First-principles data

When K3(BF4)F2 in Cmc21, No. 36 is calculated with r2SCAN+SOC, the hole-band spin splitting is 23 meV and the SOC-induced conduction-band spin splitting is 0.00 meV.

When scheelite-type yttrium vanadate is calculated with r2SCAN+SOC, the hole-band spin splitting is 0.00 meV, the linear-in-k valence-band spin-splitting parameter is 0.00 eV Å, the SOC-induced conduction-band spin splitting is 0.00 meV and the conduction band spin splitting parameter αc is 0.00 eV Å.

We ran r2SCAN+SOC on BeBrCl in Ima2, No. 46 and found that its hole-band spin splitting is 7 meV, its linear-in-k valence-band spin-splitting parameter is 0.11 eV Å and its SOC-induced conduction-band spin splitting is 0.00 meV.

We ran r2SCAN+SOC on Li3Tl3MgCl8 in R-3m, No. 166 and found that its hole-band spin splitting is 0.00 meV, its linear-in-k valence-band spin-splitting parameter is 0.00 eV Å, its SOC-induced conduction-band spin splitting is 0.00 meV and its conduction band spin splitting parameter αc is 0.00 eV Å.

We ran r2SCAN+SOC on chalcopyrite zinc germanium dinitride and found that its hole-band spin splitting is 0.00 meV and its SOC-induced conduction-band spin splitting is 0.00 meV.

When BiSF in P63/mmc, No. 194 is calculated with r2SCAN+SOC, the hole-band spin splitting is 0.00 meV, the linear-in-k valence-band spin-splitting parameter is 0.00 eV Å, the SOC-induced conduction-band spin splitting is 0.00 meV and the conduction band spin splitting parameter αc is 0.00 eV Å.

We ran r2SCAN+SOC on Cs2Au2Se3 in C2/c, No. 15 and found that its hole-band spin splitting is 0.00 meV, its linear-in-k valence-band spin-splitting parameter is 0.00 eV Å, its SOC-induced conduction-band spin splitting is 0.00 meV and its conduction band spin splitting parameter αc is 0.00 eV Å.

We ran r2SCAN+SOC on C12H18O2S in C2 and found that its hole-band spin splitting is 0.00 meV and its SOC-induced conduction-band spin splitting is 0.00 meV.

When Bi2MgPtO6 in P21/c, No. 14 is calculated with r2SCAN+SOC, the hole-band spin splitting is 0.00 meV, the linear-in-k valence-band spin-splitting parameter is 0.00 eV Å, the SOC-induced conduction-band spin splitting is 0.00 meV and the conduction band spin splitting parameter αc is 0.00 eV Å.

When CaZnAsBr in R-3m is calculated with r2SCAN+SOC, the hole-band spin splitting is 0.00 meV, the linear-in-k valence-band spin-splitting parameter is 0.00 eV Å, the SOC-induced conduction-band spin splitting is 0.00 meV and the conduction band spin splitting parameter αc is 0.00 eV Å.

When Rb2TlZnCl5 in I4/mcm, No. 140 is calculated with r2SCAN+SOC, the hole-band spin splitting is 0.00 meV, the linear-in-k valence-band spin-splitting parameter is 0.00 eV Å, the SOC-induced conduction-band spin splitting is 0.00 meV and the conduction band spin splitting parameter αc is 0.00 eV Å.

When CoAu2InO6 in C2/c, No. 15 is calculated with r2SCAN+SOC, the hole-band spin splitting is 0.00 meV, the linear-in-k valence-band spin-splitting parameter is 0.00 eV Å, the SOC-induced conduction-band spin splitting is 0.00 meV and the conduction band spin splitting parameter αc is 0.00 eV Å.

We ran r2SCAN+SOC on C4H6Cl4Cu4N4 in P21/c and found that its hole-band spin splitting is 0.00 meV, its linear-in-k valence-band spin-splitting parameter is 0.00 eV Å, its SOC-induced conduction-band spin splitting is 0.00 meV and its conduction band spin splitting parameter αc is 0.00 eV Å.

When Ca(PF6)2 (calcium hexafluorophosphate) in P-4m2, No. 115 is calculated with r2SCAN+SOC, the hole-band spin splitting is 0.00 meV and the SOC-induced conduction-band spin splitting is 0.00 meV.

When Zn2As2O7 (zinc pyroarsenate) in C2/m, No. 12 is calculated with r2SCAN+SOC, the hole-band spin splitting is 0.00 meV, the linear-in-k valence-band spin-splitting parameter is 0.00 eV Å, the SOC-induced conduction-band spin splitting is 0.00 meV and the conduction band spin splitting parameter αc is 0.00 eV Å.

We ran r2SCAN+SOC on W2MoTe2Se4 in P-6m2, No. 187 and found that its hole-band spin splitting is 180 meV and its SOC-induced conduction-band spin splitting is 28 meV.